Computed values

Compound & System & Functional & Remark & Result \\
\hline
a-GaZnO (Ga:Zn = 1:1) & O atom (bonded to 2 Ga and 1 Zn; 3.23 Å from the defect) at interstitial H (charge -1; as a hydroxyl; nearest metals Zn at 2.5 Å, Ga at 2.6 Å, Ga at 2.6 Å, Zn at 2.7 Å and Zn at 2.9 Å) & LAK on r²SCAN geometries & such values missed their lab check; a learned potential made the glass; metals trap two of the electrons & ¹⁷O quadrupolar coupling constant C_Q 3.77 MHz \\
aqueous oxidation of the Si-H bond of SiH(CH3)2-H (a cluster model of hydrogen-rich SiC or SiCO) by HO2⁻ & oxidation by a one-step mechanism, 1 mol dm⁻³ etchant, 3 explicit water molecules added & ωB97M-V/SMD//B3LYP-D4 & this method missed its lab check & electronic energy of the entrance-channel complex relative to the separated-reactant asymptote -18.3 kJ/mol; electronic energy of the transition state relative to the separated reactants (Si-O forms, H-O forms, Si-H breaks, O-O breaks and H transfer) 43.5 kJ/mol; electronic energy of the post-reactive complex measured from the reactants at infinite separation -478.5 kJ/mol \\